Computed values

1. amorphous InGaZnO4 (cooled at 3 K/ps), O atom (bonded to 2 In and 1 Ga; 2.94 Å from the defect) at an O vacancy holding one H (charge +1; as H on metal; the missing O was bonded to 3 In and 1 Zn; nearest metals Zn at 2.0 Å, In at 2.0 Å, In at 2.7 Å, In at 3.1 Å and Ga at 3.3 Å): LAK on r²SCAN geometries (remark: such values missed their lab check; a learned potential made the glass) quadrupole coupling C_Q of ¹⁷O 5.11 MHz